DFT (r2SCAN) predicts that substitutional Zr on the Si site at the Si-terminated CoSi2(111)/Ta-terminated WC-type TaN(0001) coincidence interface (one solute atom per 0.86 nm², matched at 7:12 surface cells, rotated by 10.9°, TaN strained by -2.2% and -2.2%) (remark: not checked against measurements; an idealized interface, with no sites tried inside the TaN; the conductor would break within itself first) has an energy change on moving a substitutional solute atom from bulk CoSi2 to the TaN fracture surface of 1.06 eV.